Simulation summary

CsW3O9 in P6/mmm, -0.5% uniaxial strain along [0001] by GGA-PBEsol => volume 14.0 Å3/atom
RuCuAl2 in P4/mmm by r²SCAN => volume 13.1 Å3/atom